Simulation summary

Ga2Se5 in I4/m (gap: HSE06, wavelength: 589, thickness: 500) was studied in r2SCAN+rVV10, where its calculated Kane energy of the transition across the least direct gap equals 2.19 eV.
monoclinic sodium indium tungstate in P2/c, #13 (gap: HSE06, wavelength: 589, thickness: 500) was studied in r2SCAN meta-GGA, where its calculated Kane energy of the transition across the least direct gap equals 0.13 eV.